V$_{2}$WSiGe$_{5}$ (P1) by vdW-DF3-opt1 => density of states within about 0.4 eV of the Fermi energy 0.456 states/eV per atom
Hf$_{6}$CN$_{5}$ (P2/m) by LDA => density of states within about 0.4 eV of the Fermi energy 0.260 states/eV per atom
Hf3Au2CuAl3 (P31m), neutral Al-on-Hf antisite, 27-atom cell by r2SCAN-L => density of states within about 0.4 eV of the Fermi energy 0.425 states/eV per atom
Ti$_{4}$N$_{2}$PSb (P$\bar{6}$m2), neutral antisite Ti on the Sb sublattice, 32-atom cell by HSE06 => density of states within about 0.4 eV of the Fermi energy 0.404 states/eV per atom
A15 Nb$_{3}$In, Ta incorporated on the Nb sublattice, 1 in 24 by BLYP (remark: doubtful: the cells may differ in a second way, such as a distortion that only some of them made, so their differences needn't come from the stated change) => density of states within about 0.4 eV of the Fermi energy 1.275 states/eV per atom
NbSn$_{3}$S$_{7}$Se (P3m1), Ga incorporated on the Sn sublattice (site 3 of 3), 1 in 9 by r2SCAN+D3(BJ) => density of states within about 0.4 eV of the Fermi energy 0.375 states/eV per atom
Sr$_{3}$ScTa$_{2}$O$_{9}$ (P$\bar{3}$m1) by rev-vdW-DF2 => density of states within about 0.4 eV of the Fermi energy 0.185 states/eV per atom
Hf$_{5}$Al$_{11}$ (P4mm), Ni incorporated on the Al sublattice (site 2 of 7), 1 in 22 by OFR2 => density of states within about 0.4 eV of the Fermi energy 0.388 states/eV per atom
VTa$_{3}$NbC$_{5}$ (R3m), Mo incorporated on the Ta sublattice (site 3 of 3), 11.1% Mo by PBEsol => density of states within about 0.4 eV of the Fermi energy 0.400 states/eV per atom
Mn$_{3}$PtN (P$\bar{4}$m2), neutral Mn-site vacancy (site 1 of 2), 40-atom cell by N12 => density of states within about 0.4 eV of the Fermi energy 0.825 states/eV per atom, electron spin polarization in an energy window around E$_{F}$ -0.10 %, net spin magnetisation per cell 4.628 μ_B, maximum atom-resolved spin moment 3.177 μ_B
YLu2Sc3Pd6 (Immm) by PBEsol => density of states within about 0.4 eV of the Fermi energy 0.661 states/eV per atom
SrAu11Cu (P-1), neutral Au vacancy (next to 9 Au and 1 Cu), 26-atom cell by PBEsol (remark: doubtful) => density of states within about 0.4 eV of the Fermi energy 0.278 states/eV per atom
Ba$_{2}$AuSn$_{3}$ (Fmmm) by optB88-vdW => density of states within about 0.4 eV of the Fermi energy 0.410 states/eV per atom
VAgGa (P4/nmm), Ta incorporated on the vanadium sublattice, 1 in 8 by optPBE-vdW => density of states within about 0.4 eV of the Fermi energy 0.528 states/eV per atom
Ba$_{3}$Pt$_{7}$Cu$_{2}$ (R$\bar{3}$m) by r2SCAN => density of states within about 0.4 eV of the Fermi energy 0.404 states/eV per atom
V$_{5}$Se$_{4}$ (I4/m), Lu incorporated on the vanadium sublattice (12-fold site), 1 in 15 by PBEsol => density of states within about 0.4 eV of the Fermi energy 0.742 states/eV per atom